Within r2SCAN+SOC, Mo₃Nb₂Ta in Cmm2, No. 35 is found to have a density of states within about 0.2 eV of the Fermi level of 0.673 states/eV per atom.